## TiTa2 (space group Fd-3m), on the lattice of HfTa2
PBEsol results
remark: doubtful
softest optical mode frequency at q = 0 (negative if unstable): 41.14 cm^-1

## ordered MgS0.5Se0.5 (space group R-3m), biaxially strained by -2.4% in the (11-20) plane
PBEsol results
softest optical mode frequency at q = 0 (negative if unstable): 140.6 cm^-1

## CSn2SiO8 (space group P3m1)
SevenNet-0 (machine-learned potential) results
softest optical mode frequency at q = 0 (negative if unstable): -164.4 cm^-1

## PbSnO2 (space group P4mm), +1% uniaxial strain along [001]
PBE+D3 results
softest optical mode frequency at q = 0 (negative if unstable): 94.38 cm^-1

## Ti2SnCN2 (space group P3m1)
MACE-MPA-0 (machine-learned potential) results
softest optical mode frequency at q = 0 (negative if unstable): 82.92 cm^-1

## FeB2 (space group Pnma), biaxially strained by -1% in the (010) plane
PBEsol results
softest optical mode frequency at q = 0 (negative if unstable): 255.1 cm^-1

## InSbSe2Te (space group R3m)
MACE-MPA-0+D3(BJ) (machine-learned potential) results
softest optical mode frequency at q = 0 (negative if unstable): 42.87 cm^-1

## BaSrF2Cl2 (space group R-3m)
PET-MAD-S 1.6 (machine-learned potential) results
softest optical mode frequency at q = 0 (negative if unstable): 40.46 cm^-1

## MoSeTe (space group P-6m2), biaxially strained by +2% in the (0001) plane
rev-vdW-DF2 results
softest optical mode frequency at q = 0 (negative if unstable): 24.60 cm^-1

## RuCo2PtSi8 (space group P4/mmm)
MACE-MPA-0 (machine-learned potential) results
softest optical mode frequency at q = 0 (negative if unstable): 67.92 cm^-1

## Ba2SrPbO (space group P4/mmm), (001)-plane biaxial strain: +3.6%, cell clamped out of plane
PET-MAD-S 1.6 (machine-learned potential) results
softest optical mode frequency at q = 0 (negative if unstable): 41.49 cm^-1

## CaFe2P2 (space group I4/mmm)
PET-OMat-S (machine-learned potential) results
softest optical mode frequency at q = 0 (negative if unstable): 193.1 cm^-1